| Compound | Space group | Case | Functional | Remark | Surface energy per unit area [J/m2] |
|---|---|---|---|---|---|
| indium(I) iodide (InI) | Cmcm | (001) face, 7.0 Å thin film | PET-OMAD-S (machine-learned potential) | - | 0.2 |
| AlInHgO$_4$ | R3m | (11$\bar{2}$0) face, 5.0 Å thin film | MACE-MPA-0 (machine-learned potential) | - | 0.5 |
| Al2NP | R3m | (11-20) surface, 7.0 Å film | PBEsol | doubtful: it includes the strain energy of another functional's geometry | 0.6 |
| Al$_2$VSc | Pmmm | (110) face, 6.9 Å thin film | RPBE | doubtful: it includes the strain energy of another functional's geometry | 1.3 |
| SrIn$_3$ | P6$_3$/mmc | (0001) face, 7.5 Å thin film | PET-OMAD-S (machine-learned potential) | - | 0.5 |
| BiLiSeTe | Pmn2$_1$ | (100) face, 4.5 Å thin film | LDA | doubtful: it includes the strain energy of another functional's geometry | 0.3 |
| BeHg2Zn | P21 | (001) surface, 12.6 Å film | PW91 | doubtful: it includes the strain energy of another functional's geometry | -0.1 |
| LuAl3 | P63/mmc | (0001) surface, 4.6 Å film | r2SCAN | - | 1.3 |